At the r2SCAN + SOC level, Zr2CoAl3 (P63/mmc) shows an orbital magnetic moment of zirconium with spins along the a axis of -0.013 μ_B.
According to r2SCAN + SOC, MoCoNi4 (C2/m) has an orbital moment μL of Mo with magnetisation parallel to [3 0 −4] of -0.003 μ_B and an orbital moment μL of Co with magnetisation parallel to [3 0 −4] of 0.077 μ_B.
At the r2SCAN + SOC level, ZrCo2Ge2 (I4/mmm) shows an orbital moment μL of Co with magnetisation parallel to [110] of 0.046 μ_B and an orbital moment of Co for c-axis magnetisation of 0.044 μ_B.
At the r2SCAN + SOC level, MnTaS4 (P2/m) shows a Ta orbital moment for magnetization along [0.53 0 1] of -0.018 μ_B and a Ta orbital moment for magnetization along [1 0 −0.57] of -0.022 μ_B.
At the r2SCAN + SOC level, CaPtIrO6 (P-31c) shows an orbital moment of Pt for c-axis magnetisation of 0.031 μ_B, an orbital moment of Ir for c-axis magnetisation of 0.026 μ_B, an orbital moment of O for c-axis magnetisation of 0.020 μ_B and an orbital moment μL of O with magnetisation parallel to [1 −1 0] of 0.020 μ_B.
At the r2SCAN + SOC level, Mn2RhAuN (P4/mmm) shows an orbital moment of Mn for c-axis magnetisation of 0.007 μ_B and an orbital magnetic moment of manganese with spins along the a axis of 0.003 μ_B.
According to r2SCAN + SOC, V2Fe3Si (P63/mmc) has an orbital moment of Fe for c-axis magnetisation of 0.041 μ_B and an orbital magnetic moment of iron with spins along the a axis of 0.043 μ_B.
At the r2SCAN + SOC level, Ir2FeSi (P4/mmm) shows an orbital moment of Ir for c-axis magnetisation of 0.005 μ_B, an orbital moment of Fe for c-axis magnetisation of 0.066 μ_B, an orbital magnetic moment of iridium with spins along the a axis of 0.010 μ_B and an orbital magnetic moment of iron with spins along the a axis of 0.085 μ_B.
At the r2SCAN + SOC level, Na2CrHf2S6 (C2/m) shows a Cr orbital moment for magnetization along [1 0 0.55] of -0.025 μ_B, a Hf orbital moment for magnetization along [1 0 0.55] of -0.004 μ_B and a μ_orb of Cr (spins ∥ b) of -0.021 μ_B.
According to r2SCAN + SOC, Fr2NaFeF6 (Fm-3m) has an orbital moment of Fe for c-axis magnetisation of 0.014 μ_B and an orbital magnetic moment of iron with spins along the a axis of 0.014 μ_B.
At the r2SCAN + SOC level, HfCo4Zn8 (I4/mmm) shows an orbital moment of Hf for c-axis magnetisation of -0.016 μ_B and an orbital magnetic moment of hafnium with spins along the a axis of -0.020 μ_B.
At the r2SCAN + SOC level, Co6NiRh (Amm2) shows an orbital magnetic moment of rhodium with spins along the a axis of 0.065 μ_B and an orbital moment of Rh for c-axis magnetisation of 0.064 μ_B.